First-principles data

RuCp2 adsorbed on Ge(100)-(2×1), with one SH and one H on each dimer, and every SH on the same side of the row, adsorbed as the whole molecule, 0.78 per square nanometre; r2SCAN+rVV10; shortest non-bonded adsorbate Ru to surface H distance: 2.86 angstrom; maximum change in Ru–C bond length upon adsorption: 0.014 angstrom